Simulation summary

Task: estimate the GGA-PBEsol result for Zr3InC2Sb (space group R3m).
Answer: shear modulus G 74 GPa and Young's modulus 186 GPa

Task: estimate the RPBE result for tetragonal MnCo intermetallic (space group #99) (remark: on (001)).
Answer: E_pzc from RPBE -1.27 V and areal double-layer capacitance Cdl from DFT-RPBE 19.5 μF/cm²

Task: estimate the r²SCAN result for hexagonal YCo3GeB (space group #191).
Answer: calculated energy gap 0.0 eV

Task: estimate the r²SCAN result for rhombohedral Cd7Zn24GeSiTe31 (space group #160).
Answer: cell volume per atom 30 Å^3/atom

Q: What does r²SCAN give for a (001)-oriented surface of tetragonal TiTaC2 (titanium tantalum carbide) (space group #141)?
A: The E_vac − EF is 3.7 eV.

Q: What does r²SCAN give for BiReO5 (space group P212121)?
A: The enthalpy of formation is -1.6 eV atom⁻¹.

Task: estimate the r²SCAN result for cubic Cd2Cr3IrSe8 (cadmium chromium iridium selenide) (space group #212).
Answer: K0 78 GPa

Q: What does r²SCAN give for the (110) surface of BaSrCaH2S2 (space group I4mm)?
A: The surface energy γ is 0.4 J m-2.